pyrite-type lead dioxide [Pa-3], selenium at the oxygen position (Se<sub>O</sub>), 1/16 substitution by r2SCAN+rVV10 -> ΔE<sub>sub</sub> 3.2 eV
Zn<sub>3</sub>S<sub>2</sub>Se [Cmc2<sub>1</sub>], indium at the zinc position (In<sub>Zn</sub>) (site 3 of 3), x_In = 8.33% by EV93 (remark: doubtful) -> net spin magnetization integrated over the cell 0.330 Bohr magnetons, highest spin moment of any atom 0.107 Bohr magnetons
Mg3WO6 [P21/c] by PBEsol -> theoretical largest spacing between adjacent energy levels near the Fermi level 3.209 eV, theoretical HOMO-LUMO energy gap ΔE<sub>HL</sub> 3.209 eV
La<sub>6</sub>CoTe<sub>2</sub> [P31m] by PBEsol -> mean density of states in a window of roughly ±0.4 eV centred on E<sub>F</sub> 1.020 states/eV per atom